PET-MAD-S 1.6 (machine-learned potential) gives ordered CdSe0.75Te0.25 (Cm) an E_f of -0.71 eV atom⁻¹.

MACE-MPA-0 (machine-learned potential) predicts that BaSrNb2O6 (P4/mmm) has a wavenumber of the lowest-lying optical phonon at the Brillouin zone centre (negative if imaginary) of 46.95 cm-1.

DFT (PBE) predicts that ordered Sn0.5Si0.5O2 (C2) (-3% uniaxial strain along [001]) has a strain-induced change in total energy of 1.911 meV atom⁻¹ and a uniaxial stress (+ tensile, − compressive) of -0.945 GPa.

MACE-MPA-0 (machine-learned potential) gives CaFe2PAs (I4mm) a volume per atom of 15.4 Å³ per atom.